Calculated properties

Compound  Symmetry  Theory  Remark  Result
Ba2ZrTiN4  P4mm  LDA  doubtful  harmonic average of the effective mass of holes over crystal directions 0.438 m_e
Sr2CuInO3Se  P4/nmm  r2SCAN  -  harmonic average of the effective mass of holes over crystal directions 0.790 m_e
Sb2S2Te  R3m  MGGAC  doubtful  harmonic average of the effective mass of holes over crystal directions 1.302 m_e
ordered Rb1.25Li0.75O  P-43m  MGGAC  doubtful  harmonic average of the effective mass of holes over crystal directions 5.388 m_e
CsKMg2As2  P4mm  r2SCAN  -  harmonic average of the effective mass of holes over crystal directions 0.654 m_e
LuSc3S4F4  I4mm  MVS  -  harmonic average of the effective mass of holes over crystal directions 0.521 m_e
B2AlP2As  I-4m2  PBEsol  -  harmonic average of the effective mass of holes over crystal directions 0.279 m_e; shear modulus (VRH average) 88.41 GPa; Young's modulus (Voigt–Reuss–Hill average) 214.2 GPa; elastic modulus C11 254.2 GPa; elastic modulus C12 31.63 GPa
ZnTiIrGa  F-43m  PBEsol  -  harmonic average of the effective mass of holes over crystal directions 0.493 m_e
RbIrS2  P-3m1  r2SCAN+SOC  -  harmonic average of the effective mass of holes over crystal directions 1.079 m_e
Na2H2Cl3F  Pm  r2SCAN+D3(BJ)-ATM  doubtful  harmonic average of the effective mass of holes over crystal directions 2.391 m_e
AlB2PAs2  Imm2  mBJ  -  harmonic average of the effective mass of holes over crystal directions 0.303 m_e
PbCd3Te4  Cm  r2SCAN+rVV10  -  harmonic average of the effective mass of holes over crystal directions 0.543 m_e
BaMg2S3  P-3m1  GLLB-SC  -  harmonic average of the effective mass of holes over crystal directions 0.573 m_e
CsScSe2  R-3m  PBEsol  -  harmonic average of the effective mass of holes over crystal directions 0.372 m_e; shear modulus (VRH average) 25.86 GPa; Young's modulus (Voigt–Reuss–Hill average) 64.50 GPa; elastic modulus C11 74.17 GPa; elastic modulus C12 21.62 GPa
ordered Ba0.5Sr0.5O2  Cmmm  r2SCAN+D4  -  harmonic average of the effective mass of holes over crystal directions 2.626 m_e
GeSSe  Cc  r2SCAN  doubtful  harmonic average of the effective mass of holes over crystal directions 0.947 m_e
Ba2TiPbO6  Amm2  LDA  -  harmonic average of the effective mass of holes over crystal directions 1.279 m_e
BaPbLu4O8  Amm2  TASK  -  harmonic average of the effective mass of holes over crystal directions 2.057 m_e
chalcopyrite-type CuPN2  -  LDA  -  harmonic average of the effective mass of holes over crystal directions 1.682 m_e
BeHgZn2S4  R3m  LDA  -  harmonic average of the effective mass of holes over crystal directions 0.422 m_e
CsKP2O4  C2  LDA  doubtful  harmonic average of the effective mass of holes over crystal directions 3.597 m_e
CSbO3  R-3m  rVV10  doubtful  harmonic average of the effective mass of holes over crystal directions 0.909 m_e
ordered Mo0.5W0.5O3  Cmm2  PBEsol  doubtful  harmonic average of the effective mass of holes over crystal directions 1.800 m_e
K3Ag3Bi2  R-3m  r2SCAN+D3(BJ)  doubtful  harmonic average of the effective mass of holes over crystal directions 0.531 m_e
Sr2ThAg2S5  C2/m  SG4  -  harmonic average of the effective mass of holes over crystal directions 0.706 m_e; shear modulus (VRH average) 23.96 GPa; Young's modulus (Voigt–Reuss–Hill average) 62.41 GPa; Poisson's ratio (Voigt–Reuss–Hill average) 0.303; polycrystalline longitudinal sound velocity 3.889 km s⁻¹
Cs2Rb2AuBr3  Cmmm  PBEsol  -  harmonic average of the effective mass of holes over crystal directions 1.700 m_e; shear modulus (VRH average) 5.85 GPa; Young's modulus (Voigt–Reuss–Hill average) 15.15 GPa; largest normal-mode wavenumber at the simulation cell's Brillouin-zone center 88.41 cm^-1; alloy formation enthalpy from the Cmmm parent compounds Cs4AuBr3 and Rb4AuBr3 6.288 meV atom⁻¹; Poisson's ratio (Voigt–Reuss–Hill average) 0.296
Ba2CaPbSe4  P2/m  PBEsol  doubtful  harmonic average of the effective mass of holes over crystal directions 0.551 m_e
In2CdF4  I4/mmm  vdW-DF-cx  -  harmonic average of the effective mass of holes over crystal directions 0.704 m_e; shear modulus (VRH average) 21.16 GPa; Young's modulus (Voigt–Reuss–Hill average) 52.25 GPa; elastic modulus C11 75.04 GPa; elastic modulus C12 46.89 GPa
Rb2LiIrI4Br2  C2/m  vdW-DF2  -  harmonic average of the effective mass of holes over crystal directions 2.105 m_e; alloy formation enthalpy from the P-3m1 parent compounds Rb2LiIrBr6 and Rb2LiIrI6 -8.478 meV atom⁻¹
Mg3Zn2CdCl6  C2/m  r2SCAN  doubtful: it relaxed to a cell whose proportions differ from the given one's by over 8%  harmonic average of the effective mass of holes over crystal directions 0.364 m_e; alloy formation enthalpy from the R-3m parent compounds MgCdCl2 and MgZnCl2 -10.16 meV atom⁻¹
BaPbCl4  P4/mmm  rSCAN  -  harmonic average of the effective mass of holes over crystal directions 1.469 m_e
ordered Ba0.75Ca0.25Se  Cmmm  r2SCAN  -  harmonic average of the effective mass of holes over crystal directions 0.499 m_e